| Crystal | Symmetry | Case | Functional | Calculated smallest direct gap [eV] | measured |
|---|---|---|---|---|---|
| SnSi2 | I-4m2 | - | GW (G₀W₀@PBE) | 0.721 | - |
| La2O3 | P-3m1 | +2.4% biaxial strain in the (10-10) plane, other dimensions held | PBE | 3.993 | La2O3 (C-form, Ia-3): optical gap = 5.6 eV (film, onset of strong absorption, UV absorption edge) |